DFT results

Task: estimate the PBEsol result for SrAl2S4 (I422).
Answer: formation enthalpy -1.47 eV atom⁻¹

Task: estimate the MS-PBEl result for monoclinic InLi5O4 (P2/m, no. 10).
Answer: orientationally averaged effective hole mass (harmonic average) 1.778 m_e

Q: What does r2SCAN give for tetragonal ordered Mg0.2Zn0.8S0.2Se0.8 (I-4m2, no. 119) (+1% uniaxial strain along [001])?
A: The lowest zone-centre optic mode frequency (negative when imaginary) is 49.73 1/cm.

Task: estimate the HSE06 result for tetragonal RaBaSe2 (P4/mmm, no. 123) (1 + 1 superlattice).
Answer: computed band gap 2.91 eV

Task: estimate the sX-LDA result for cubic RhAgZnH6 (F-43m, no. 216).
Answer: computed band gap 2.44 eV

Q: What does rSCAN give for cubic AlScSr2O6 (Fm-3m, no. 225) (remark: doubtful: it includes the strain energy of another functional's geometry)?
A: The formation enthalpy is -3.01 eV atom⁻¹.

Q: What does r2SCAN+SOC give for trigonal Al3Ga2InSb6 (P3m1, no. 156) (+2% biaxial strain in the (11-20) plane, other dimensions held)?
A: The strain energy per atom is 9.231 meV/atom and the mean in-plane normal stress in the tension-positive convention is 2.325 GPa.

Task: estimate the r2SCAN+rVV10 result for orthorhombic Hf3BN2 (Immm, no. 71) (-2.25% biaxial strain in the (001) plane).
Answer: density of states within about 0.2 eV of the Fermi energy 0.220 states/eV per atom, strain energy per atom 22.16 meV/atom and mean in-plane normal stress in the tension-positive convention -13.33 GPa

Q: What does HSEsol give for trigonal SnInSb (P3m1, no. 156) (on the lattice of AuSnSb)?
A: The computed band gap is 0.00 eV.

Q: What does HSE06+D3 give for triclinic Zr2HfSe3S3 (P1, no. 1)?
A: The cell volume per atom is 24.5 Å³ per atom.

Task: estimate the PBEsol result for tetragonal Zn4KP2As (P4/mmm, no. 123).
Answer: formation enthalpy -0.26 eV atom⁻¹

Task: estimate the PBEsol result for orthorhombic Be4MgS2Se3 (Imm2, no. 44).
Answer: formation enthalpy -0.94 eV atom⁻¹

Q: What does revTPSS give for trigonal Al3NiRu2 (P-3m1, no. 164) (at 7.5 GPa)?
A: The density of states within about 0.2 eV of the Fermi energy is 0.220 states/eV per atom.

Task: estimate the optB88-vdW result for monoclinic Ni3Pt6CoFe2 (C2/m, no. 12).
Answer: magnetization M 1.05 μB/atom

Q: What does rVV10 give for trigonal ordered Zn0.5Cd0.5Te (P3m1, no. 156)?
A: The density ρ is 5.062 g cm⁻³, the average nearest-neighbor distance is 2.723 Å, the unit cell dimension a is 4.496 Å, the c lattice constant is 16.22 Å and the ⟨d_NN⟩ (Zn site, 3-fold coordination) is 2.660 Å.

Q: What does PBEsol give for kesterite SnZnAg2S4 (remark: without LO-TO splitting)?
A: The highest-frequency Γ mode without LO–TO splitting is 333 1/cm.